DFT results

Compound & Space group & Case & experiment & Functional & Remark & Result \\
\hline
HfAuSn & F-43m, No. 216 & - & - & PET-OMat-S (machine-learned potential) & - & shear modulus (Hill average) 9.01 GPa; Young's modulus (Hill average) 26.26 GPa; elastic constant C11 106.5 GPa; elastic constant C12 101.0 GPa; elastic constant C44 18.72 GPa; Poisson's ratio (Hill average) 0.457 \\
ZnSnF6 (zinc hexafluorostannate) & R-3, No. 148 & - & - & DFT-HSE06 & - & calculated band gap 6.35 eV \\
Cd4SeS2Te & Cm, No. 8 & - & - & Stillinger-Weber (force field) & - & shear modulus (Hill average) 31.13 GPa; Young's modulus (Hill average) 78.28 GPa; highest zone-centre vibration of the computed cell 355.1 cm⁻¹; Poisson's ratio (Hill average) 0.257; longitudinal speed of sound in a polycrystal 4.198 km/s; transverse speed of sound in a polycrystal 2.400 km/s \\
AuInGa2 & P4/mmm, No. 123 & cell parameters taken from AuInSn2 & - & DFT-r2SCAN & - & density of states within about 0.2 eV of the Fermi level 0.451 states/eV per atom; Drude plasma energy (mean over directions) 6.988 eV; Drude plasma energy (in the basal plane) 7.158 eV; Drude plasma energy (along c) 6.635 eV; resistivity times mean free path, ρλ (mean over directions) 11.18 10⁻¹⁶ Ω m²; resistivity times mean free path, ρλ (in the basal plane) 10.70 10⁻¹⁶ Ω m² \\
HfSnSe3Te & P3m1 & - & - & r2SCAN+D3(BJ) & - & bulk modulus 31 GPa \\
Pt3Al & Pm-3m, No. 221 & -0.8% (110) biaxial strain & - & r2SCAN-L & - & calculated band gap 0.00 eV \\
CaZn2As2 & P-3m1 & -2% biaxial strain in the (0001) plane & - & DFT (LDA) & - & hole mass (harmonic mean over directions) 0.142 m_e \\
GeSnO3 & R-3 & - & - & r2SCAN0 & - & calculated band gap 4.67 eV \\
Fe3GaSi2 & P6/mmm, No. 191 & +1.6% (0001) biaxial strain & - & DFT-PBEsol & - & density of states within about 0.4 eV of the Fermi level 0.567 states/eV per atom; highest zone-centre vibration of the computed cell 467.1 cm⁻¹; largest spin moment on one atom 1.502 μB; energy relative to the unstrained cell 8.416 meV/atom; mean in-plane stress, positive in tension 6.108 GPa \\
Mg2Hg3Se3Te2 & R3m, No. 160 & +3% (0001) biaxial strain & - & PET-OMAD-S+D3(BJ) (machine-learned potential) & - & energy relative to the unstrained cell 12.06 meV/atom; mean in-plane stress, positive in tension 2.155 GPa \\
Ca4ScGa5O13 & I-4, No. 82 & - & - & DFT-r2SCAN & doubtful & hole mass (harmonic mean over directions) 6.485 m_e \\
Zn4SSe2Te & Pmm2, No. 25 & [100]–[010] shear strain: +2.4% & - & DFT-PBEsol & - & energy relative to the unstrained cell 0.750 meV/atom; shear stress 0.439 GPa \\
Ba6Bi3IBr2 & C2/m, No. 12 & cell parameters taken from Sr6Bi3IBr2 & - & SevenNet-l3i5 (machine-learned potential) & without LO-TO splitting & highest zone-center phonon frequency 120 cm-1 \\
ordered Zn0.5Hg0.5S & Pmn2_1, No. 31 & (001) biaxial strain, ε∥ = +1.5%, ε⊥ = 0 & - & DFT-HSE06 & - & calculated band gap 1.45 eV \\
La2Y2Pt2O & I4/mmm & - & - & DFT-r2SCAN & - & volume 23.2 Å³/atom \\
Ge2Si2C & R3m, No. 160 & -1.2% (0001) biaxial strain & - & TM & - & density of states within about 0.2 eV of the Fermi level 0.140 states/eV per atom \\
Zr4RuCu & Cmmm, No. 65 & +0.5% (100) biaxial strain & - & PET-OMAD-S (machine-learned potential) & - & energy relative to the unstrained cell 0.522 meV/atom; mean in-plane stress, positive in tension 0.863 GPa \\
ZrVRu2 & P4/mmm, No. 123 & - & - & optB86b-vdW & - & volume 15.3 Å³/atom \\
Ca2LaYZn2 & Pm & - & - & r2SCAN+SOC & - & calculated band gap 0.00 eV \\
ScInAl2N4 & P-4m2 & - & - & vdW-DF-cx & doubtful: it includes the strain energy of another functional's geometry & formation energy -1.28 eV/atom \\
EuAgBi & P6_3mc, No. 186 & - & - & DFT-PBEsol & doubtful & density of states within about 0.2 eV of the Fermi level 1.353 states/eV per atom \\
NiSiS3 & C2/m, No. 12 & - & - & r2SCAN+rVV10 & - & mean distance from the Ni site to its 4 nearest neighbours 2.200 Å \\
POFCl2 & P2_1/c, No. 14 & under 4 GPa & - & r2SCAN+D4 & - & volume 17.2 Å³/atom \\
B8 barium monoxide & - & input structure in space group P63/mmc & BaO (rock salt, Fm-3m): shear modulus 35.37 GPa (298 K, adiabatic, Hill average of single-crystal constants, ultrasonic pulse), Poisson's ratio 0.282 (280 K, adiabatic, Hill average of single-crystal constants, ultrasonic pulse), longitudinal speed of sound 4.489 km/s (280 K, adiabatic, Hill average of single-crystal constants, ultrasonic pulse), transverse speed of sound 2.43 km/s (polycrystal) & PET-OMAD-S (machine-learned potential) & - & shear modulus (Hill average) 28.12 GPa; Young's modulus (Hill average) 74.56 GPa; energy relative to the rocksalt structure 3.28 meV/atom; Poisson's ratio (Hill average) 0.326; longitudinal speed of sound in a polycrystal 4.149 km/s; transverse speed of sound in a polycrystal 2.110 km/s \\
YSc5N4 & C2/m, No. 12 & - & - & PET-OMat-S (machine-learned potential) & - & shear modulus (Hill average) 67.59 GPa; Young's modulus (Hill average) 168.7 GPa; highest zone-centre vibration of the computed cell 538.4 cm⁻¹; energy of mixing from Sc3N2 and Y3N2 in the P-3m1 structure 28.98 meV/atom; Poisson's ratio (Hill average) 0.248; longitudinal speed of sound in a polycrystal 7.019 km/s \\
zinc blende beryllium selenide & - & - & - & DFT-PBEsol & - & volume 16.9 Å³/atom \\
Rb2OsO2F4 & C2/m, No. 12 & [010]–[100] shear strain: +1.5% & - & DFT-PBEsol & - & calculated smallest direct gap 1.190 eV \\
Cu2TeBr6 & R-3 & -1.2% uniaxial strain along [1-100] & - & rVV10 & - & energy relative to the unstrained cell 0.402 meV/atom; uniaxial stress, positive in tension -0.381 GPa \\
MgLaPt2P2 & P-3m1, No. 164 & cell parameters taken from MgLaNi2P2 & - & DFT-HSE06 & without LO-TO splitting & highest zone-center phonon frequency 376 cm-1 \\
SrLaAg2P2 & P-3m1, No. 164 & - & - & PET-OMAD-S (machine-learned potential) & - & lowest optical phonon at the zone centre (negative if imaginary) 88.43 cm⁻¹ \\
SrMo2SiGeC & P4mm, No. 99 & - & - & r2SCAN+SOC & - & volume 16.9 Å³/atom \\
NdInOSe2 & P4/nmm, No. 129 & under 1.5 GPa & - & DFT-PBEsol & - & lattice constant a 3.967 Å; lattice constant c 13.10 Å; density 6.979 g/cm³; mean distance to the nearest neighbour 2.484 Å; shortest distance from O to its first shell of neighbours 2.302 Å; longest distance from O to its first shell of neighbours 2.302 Å \\